| Compound | System | Method | Remark | Segregation energy from a substitutional site in bulk Mo (negative if bound) [eV] |
|---|---|---|---|---|
| Mo(Pt) Σ3 (112)/[1-10] symmetric tilt grain boundary, bcc Mo host with Pt at the boundary | replacing Mo at the most compressed boundary site, coverage of one solute atom per 0.73 nm² | r2SCAN | this method missed its lab check | -0.13 |